Relaxed structures from a DFT study of the reaction Cl* + AlMe2* → AlMe2Cl (ligand's removal by a reducing agent's fragment; following AlMe2Cl → AlMe2* + Cl*; the grafted Al is bonded to four W of the surface) on bare W(110)

They can include metastable forms and reference structures, such as a clean host or a free molecule. Learned potentials proposed many of the starting structures, and made any amorphous part.

A slab (AlC2ClH6W64), relaxed in r2SCAN+rVV10 with the first 32 atoms held:
74
Lattice="10.9511 0 0 -3.6504 10.3248 0 0 0 25" pbc="T T F"
W 0.913 1.291 6
W 3.65 1.291 6
W 6.388 1.291 6
W 9.126 1.291 6
W 0 3.872 6
W 2.738 3.872 6
W 5.475 3.872 6
W 8.213 3.872 6
W -0.913 6.453 6
W 1.825 6.453 6
W 4.563 6.453 6
W 7.301 6.453 6
W -1.825 9.034 6
W 0.913 9.034 6
W 3.65 9.034 6
W 6.388 9.034 6
W 0 0 8.235
W 2.738 0 8.235
W 5.476 0 8.235
W 8.213 0 8.235
W -0.913 2.581 8.235
W 1.825 2.581 8.235
W 4.563 2.581 8.235
W 7.301 2.581 8.235
W -1.825 5.162 8.235
W 0.913 5.162 8.235
W 3.65 5.162 8.235
W 6.388 5.162 8.235
W -2.738 7.744 8.235
W 0 7.744 8.235
W 2.738 7.744 8.235
W 5.475 7.744 8.235
W 0.9 1.287 10.464
W 3.642 1.294 10.484
W 6.385 1.295 10.479
W 9.114 1.297 10.483
W 0.009 3.866 10.481
W 2.746 3.867 10.495
W 5.48 3.869 10.491
W 8.212 3.872 10.464
W -0.912 6.448 10.478
W 1.831 6.448 10.482
W 4.563 6.464 10.463
W 7.299 6.459 10.473
W -1.829 9.034 10.478
W 0.908 9.028 10.457
W 3.65 9.036 10.482
W 6.385 9.038 10.476
W 10.938 0.004 12.635
W -0.874 2.584 12.624
W -1.819 5.179 12.61
W 0.87 5.208 12.644
W 6.404 5.183 12.62
W 5.466 7.737 12.635
W 0.008 7.761 12.638
W 8.203 7.758 12.643
W -0.92 10.32 12.632
W 1.798 10.279 12.639
W 4.624 2.531 12.702
W 1.804 2.576 12.674
W 3.654 5.182 12.673
W 2.739 7.72 12.651
W 4.539 10.295 12.652
W 7.305 2.624 12.761
Cl 3.266 3.498 14.567
Al 6.254 1.304 14.792
H 8.777 3.092 14.849
C 7.847 2.613 15.176
H 8.202 1.8 15.826
H 7.346 3.362 15.797
H 4.727 0.179 16.514
C 5.584 0.852 16.571
H 5.269 1.757 17.1
H 6.354 0.366 17.177

A slab (AlC2ClH6W64), relaxed in r2SCAN+rVV10 with the first 32 atoms held:
74
Lattice="10.9511 0 0 -3.6504 10.3248 0 0 0 25" pbc="T T F"
W 0.913 1.291 6
W 3.65 1.291 6
W 6.388 1.291 6
W 9.126 1.291 6
W 0 3.872 6
W 2.738 3.872 6
W 5.476 3.872 6
W 8.213 3.872 6
W -0.913 6.453 6
W 1.825 6.453 6
W 4.563 6.453 6
W 7.301 6.453 6
W -1.825 9.034 6
W 0.913 9.034 6
W 3.65 9.034 6
W 6.388 9.034 6
W 0 0 8.235
W 2.738 0 8.235
W 5.476 0 8.235
W 8.213 0 8.235
W -0.913 2.581 8.235
W 1.825 2.581 8.235
W 4.563 2.581 8.235
W 7.301 2.581 8.235
W -1.825 5.162 8.235
W 0.913 5.162 8.235
W 3.65 5.162 8.235
W 6.388 5.162 8.235
W -2.738 7.744 8.235
W 0 7.744 8.235
W 2.738 7.744 8.235
W 5.476 7.744 8.235
W 0.911 1.291 10.491
W 3.65 1.288 10.489
W 6.375 1.292 10.47
W 9.128 1.286 10.488
W 0.009 3.868 10.483
W 2.748 3.877 10.471
W 5.474 3.882 10.475
W 8.221 3.881 10.46
W 1.83 6.443 10.47
W -0.911 6.457 10.468
W 4.553 6.46 10.484
W 7.299 6.455 10.477
W -1.835 9.039 10.476
W 0.915 9.026 10.471
W 3.642 9.042 10.482
W 6.373 9.032 10.463
W 7.332 2.628 12.631
W 0.908 5.146 12.636
W 3.643 5.157 12.636
W 9.115 5.153 12.634
W -0.038 7.725 12.597
W 8.205 7.731 12.627
W 5.49 7.769 12.629
W -0.875 10.271 12.65
W 8.254 0.05 12.652
W 10.919 0.002 12.675
W 1.827 2.606 12.673
W 4.586 2.575 12.686
W 9.998 2.619 12.659
W 6.363 5.168 12.652
W 2.754 7.753 12.689
W 1.79 10.269 12.723
Cl 1.487 0.893 14.55
C 2.395 9.099 14.645
Al 6.222 1.553 14.727
H 2.509 7.949 14.673
H 3.27 9.398 15.232
H 1.506 9.188 15.278
C 6.307 1.495 16.674
H 7.235 1.036 17.024
H 5.472 0.93 17.094
H 6.266 2.508 17.081

A slab (AlC2ClH6W64), relaxed in r2SCAN+rVV10 with the first 32 atoms held:
74
Lattice="10.9511 0 0 -3.6504 10.3248 0 0 0 25" pbc="T T F"
W 0.913 1.291 6
W 3.65 1.291 6
W 6.388 1.291 6
W 9.126 1.291 6
W 0 3.872 6
W 2.738 3.872 6
W 5.475 3.872 6
W 8.213 3.872 6
W -0.913 6.453 6
W 1.825 6.453 6
W 4.563 6.453 6
W 7.301 6.453 6
W -1.825 9.034 6
W 0.913 9.034 6
W 3.65 9.034 6
W 6.388 9.034 6
W 0 0 8.235
W 2.738 0 8.235
W 5.476 0 8.235
W 8.213 0 8.235
W -0.913 2.581 8.235
W 1.825 2.581 8.235
W 4.563 2.581 8.235
W 7.301 2.581 8.235
W -1.825 5.162 8.235
W 0.913 5.162 8.235
W 3.65 5.162 8.235
W 6.388 5.162 8.235
W -2.738 7.744 8.235
W 0 7.744 8.235
W 2.738 7.744 8.235
W 5.475 7.744 8.235
W 0.902 1.286 10.464
W 3.643 1.294 10.483
W 6.386 1.295 10.482
W 9.114 1.297 10.485
W 0.01 3.867 10.479
W 2.746 3.867 10.494
W 5.482 3.868 10.493
W 8.212 3.871 10.466
W -0.912 6.448 10.477
W 1.831 6.449 10.482
W 4.563 6.463 10.464
W 7.299 6.459 10.474
W -1.829 9.034 10.478
W 0.908 9.027 10.456
W 3.65 9.035 10.481
W 6.384 9.039 10.478
W 10.94 0.007 12.635
W -0.871 2.589 12.616
W -1.818 5.178 12.613
W 0.87 5.207 12.643
W 6.403 5.185 12.619
W 2.737 7.723 12.65
W 5.466 7.74 12.635
W 0.006 7.758 12.638
W 8.203 7.757 12.643
W -0.921 10.318 12.629
W 1.798 10.28 12.637
W 4.62 2.529 12.697
W 1.809 2.577 12.674
W 3.655 5.183 12.673
W 4.542 10.304 12.656
W 7.306 2.623 12.774
Cl 3.27 3.495 14.569
Al 6.233 1.283 14.81
H 8.499 3.263 14.808
C 7.716 2.636 15.251
H 8.263 1.903 15.856
H 7.152 3.304 15.911
H 1.067 10.296 16.419
C 5.547 0.668 16.536
H 6.336 0.164 17.102
H 5.202 1.518 17.134
